PET-OMat-S (machine-learned potential) gives rhombohedral HgIn₄Sb₄Se in R3m, no. 160 a lowest Γ-point phonon frequency excluding acoustic modes (imaginary reported as negative) of 14.86 1/cm.
MACE-MPA-0 (machine-learned potential) predicts that Ru3Rh2Co2 in C2/m has a lowest Γ-point phonon frequency excluding acoustic modes (imaginary reported as negative) of 111.8 1/cm.